Calculated properties

Crystal	System	Functional	Remark	⁷¹Ga quadrupole coupling C_Q (eQV_zz/h) [MHz]
amorphous InGaZnO4 of low density (4.75 g/cm³)	Ga atom (bonded to 4 O; 3.97 Å from the defect) at an O vacancy (charge 0; the missing O was bonded to 2 Ga and 1 Zn; nearest metals Ga at 2.1 Å, Ga at 2.4 Å, Zn at 2.6 Å, In at 3.6 Å and In at 3.6 Å)	HSE06 on r²SCAN geometries	such values missed their lab check; a learned potential made the glass	27.0